Calculated properties

| Compound | Symmetry | System | Functional | Remark | Result | measured |
|---|---|---|---|---|---|---|
| tetragonal TiO2 | No. 137 | cell parameters taken from HfO2 | DFT-PBEsol | - | direction-averaged hole mass mh (harmonic mean) 1.271 m_e | unstrained TiO2 (anatase, I41/amd): hole mass = 0.8 m_e (298 K) |
| rhombohedral SnSb2O6 | No. 146 | R3 ordering, 35% unlike pairs | DFT (LDA) | doubtful: it includes the strain energy of another functional's geometry | energy measured from that of the R3 ordering with an unlike-pair fraction of 50% 4.303 meV/atom | - |